First-principles data

| compound | symmetry | method | softest optical mode frequency at q = 0 (negative if unstable) [cm⁻¹] | average electronic part of the relative permittivity | direction-averaged n(0) |
|---|---|---|---|---|---|
| ZnBeS2 | Pmn2_1 | GGA-PBEsol | 85.65 | 5.763 | 2.401 |